Computed values

At the r²SCAN level, Sc- and Mo-codoped o-HfO2 (Pca2₁), Sc at 12.5% and Mo at 6.25% of the cation sublattice (cell and ions relaxed to zero stress, single Hf26Sc4Mo2O64 SQS cell) (remark: not checked against measurements) shows an a-axis lattice parameter of 5.259 angstrom, a unit-cell edge b of 5.019 angstrom and a unit-cell dimension along the c axis of 5.051 angstrom. According to r2SCAN+rVV10, layered hexagonal (held flat) AlN with Mg on 8.33% of the cation sites and Si on 8.33% of the cation sites (clamped to the wurtzite phase's (0001) plane at +3% biaxial strain, one quasi-random Al40Mg4Si4N48 cell) (remark: not checked against measurements) has an a-axis lattice parameter of 3.202 angstrom and a unit-cell dimension along the c axis of 4.251 angstrom. According to r²SCAN, layered hexagonal Zn0.67Mg0.33O, held flat, with Al substituted on 4.17% of cation sites and 2.08% of cation sites left vacant for charge compensation (cell and ions relaxed to zero stress, single Zn29Mg16Al2O48 SQS cell) (remark: not checked against measurements) has an a-axis lattice parameter of 3.438 angstrom and a unit-cell dimension along the c axis of 4.326 angstrom.